Computed values

We ran PBE on Co3Ag [No. 221] and found that its energy of mixing from Ag and Co in the Fm-3m structure is 340.3 meV/atom, its Poisson's ratio (Hill average) is 0.297, its longitudinal speed of sound in a polycrystal is 5.415 km/s, its transverse speed of sound in a polycrystal is 2.911 km/s and its elastic Debye temperature is 415.5 K.